First-principles data

crystal  system  method  remark  A_iso(¹³⁹La) [MHz]  ¹³⁹La dipolar hyperfine term A_dip (A∥ = A_iso + 2A_dip) [MHz]
hexagonal La2O3  cobalt-for-lanthanum substitution (CoLa), charge 0, spin 2, about Cs symmetry, nucleus: La with 7 O at 2.37 to 2.83 Å, 3.95 Å from the atom with the most spin, mean of 2 alike  PBEsol on HSE06 geometries  hardly checked against measurements for such a metal; the isotropic part lacks core polarization  5.95  0.94